DFT results

We ran PBEsol on C2HfSiZr3 in #63 and found that its density of states within about 0.4 eV of the Fermi energy is 0.466 states/eV per atom, its Hill shear modulus is 104.4 GPa, its Young's modulus (Voigt–Reuss–Hill average) is 261.4 GPa, its max. Γ phonon freq. (computed cell) is 575.0 cm^-1, its energy of mixing ΔE_mix (reference states: Zr4SiC2 and Hf4SiC2, both in space group Cmcm) is 3.287 meV atom⁻¹ and its VRH Poisson's ratio is 0.252.
We ran LDA on neutral V_Y in GaN5Sc2Y2 in #166 (30 atoms per supercell) (remark: doubtful: the moment doesn't fit the electron count, so bands are partly filled on this k-mesh) and found that its calculated largest eigenvalue gap in the neighborhood of the Fermi level is 0.920 eV and its calculated gap between the highest occupied and lowest unoccupied levels is 0.000 eV.
We ran HSE06+D3(BJ) on I_Te (next to 2 Mo and 1 W) in ordered W0.25Mo0.75Se1.25Te0.75 in #1 (1 out of 6) (remark: doubtful: it includes the strain energy of another functional's geometry) and found that its substitutional energy is 0.9 eV.
When a neutral Cs vacancy in Cs2NaTiF6 in Fm-3m (30-atom cell) is calculated with HSE06, the total spin magnetic moment of the cell is 2 μB.
When Au3C6LiNa2 in #155 is calculated with HSE06 (remark: doubtful: it includes the strain energy of another functional's geometry), the energy of mixing ΔE_mix (reference states: LiAuC2 and NaAuC2, both in space group P-6m2) is 3.745 meV atom⁻¹.
When a neutral Mo-on-Ta antisite (next to 1 Mo, 2 Ta and 5 W) in Ta2W4Mo in Cm (28-atom cell, from the pure elements) is calculated with r2SCAN+SOC (remark: doubtful: it includes the strain energy of another functional's geometry), the E_form is 0.1 eV.
When the (100) Ir2La2P3Pt2 surface in #119 (6.1 Å thick layer) is calculated with SOGGA, the density of states within about 0.2 eV of the Fermi energy is 0.680 states/eV per atom.
We ran LDA on neutral O_i in CGe2Si5 in #38 (32 atoms per supercell) and found that its density of states within about 0.4 eV of the Fermi energy is 0.093 states/eV per atom.
When Sn3ZnZr5 in #193 is calculated with r²SCAN, the unit cell dimension a is 8.670 angstrom and the unit cell dimension c is 5.896 angstrom.
When cubic perovskite CsCdF3 in Pm-3m is calculated with DD-RSH-CAM, the calculated largest eigenvalue gap in the neighborhood of the Fermi level is 8.581 eV and the calculated gap between the highest occupied and lowest unoccupied levels is 8.581 eV.
When the (110) surface of HfZr2TiN4 in P4mm (9.0 Å film) is calculated with r2SCAN+SOC, the calculated E_g is 0.0 eV.
When the (100) Cs3O4Pt surface in #139 (16.8 Å thick layer) is calculated with SOGGA, the WF is 4.1 eV.
We ran r2SCAN+D3(BJ) on the (10-10) surface of Sc4RhPd2Ag in R-3m (4.0 Å film) and found that its density of states within about 0.2 eV of the Fermi energy is 0.747 states/eV per atom.
When the (010) surface of Ca6Pd5Ag in Cmmm (22.3 Å film) is calculated with LDA (remark: doubtful), the density of states within about 0.2 eV of the Fermi energy is 0.302 states/eV per atom.
We ran PBEsol on the (001) Co5FeMn6 surface in #71 (5.9 Å thick layer) and found that its calculated E_g is 0.0 eV.
We ran PBEsol on Ga substituting for B in LaNi4B in P6/mmm (1 in 6) and found that its substitutional energy is 1.2 eV.